tetragonal Au<sub>2</sub>Y<sub>5</sub>Sb in I4/mcm, substitutional Ag on the Au site, 1/8 substitution by r2SCAN+SOC => density of states within about 0.4 eV of the Fermi level 0.771 states/eV per atom
hexagonal Zr<sub>2</sub>N<sub>2</sub>Te (11-20) in P6<sub>3</sub>/mmc, 3.7 Å thin film by DFT-r2SCAN => mean distance to the nearest neighbour 2.219 Å, distance between the film's outermost nuclei 3.109 Å, shortest distance between two atoms 2.027 Å
Sn5Se4 in P21/c, neutral Se vacancy (site 1 of 2), 36-atom cell by optB88-vdW => calculated gap between filled and empty levels 0.000 eV
orthorhombic Pt<sub>2</sub>Sc<sub>3</sub>Mg in Pmc2<sub>1</sub>, substitutional Hf on the Sc site (site 1 of 3), 1/12 substitution by r2SCAN+SOC => substitution energy 0.4 eV
Ge<sub>2</sub>Bi<sub>2</sub>Se<sub>5</sub>, substitutional Br on the Se site (next to 3 Bi) in a sheet, 20% Br-doped by DFT-HSE06 => calculated widest gap near the Fermi level 1.203 eV, calculated gap between filled and empty levels 0.000 eV
orthorhombic IrLaCa<sub>2</sub> in Pnma by vdW-DF-cx => density of states within about 0.4 eV of the Fermi level 0.795 states/eV per atom
A15 Mo3Si in Pm-3n, Ni substituting for Mo, 1 in 24 by DFT-r2SCAN => lattice constant a 4.872 Å, mean distance from the doped site to its 14 nearest neighbours 2.812 Å, change in volume per atom -0.757 %
orthorhombic AgRhCaSrN in Pmmm by BEEF-vdW => volume 22 Å³ per atom